{"formula": "Se on the N site of a two-Si-coordinated N dangling bond near the interface of Si3N4 on the polar surfaces of GaN", "case": "a-Si3N4/GaN(0001) Ga-face, interface 1, 5.4 Å into the a-Si3N4", "xc": "r2SCAN", "remark": "one site in one model; not checked against measurements", "passivation reaction energy (negative if exothermic) exchanging atoms with trigonal Se and N2 molecules (Fermi level at mid-gap of GaN) [eV]": 0.74}